DFT results

- CH2 adsorbed on Mo(110) precovered with 1.8 CH2CHCHCH2 per nm², 1.12 nm² cell: rev-vdW-DF2 (remark: the layer has a lower arrangement that the search missed) d(C_ads–Mo_surf), shortest 2.21 Å, d(H_ads–Mo_surf), shortest 2.00 Å, maximum C-H bond length within the adsorbate 1.16 Å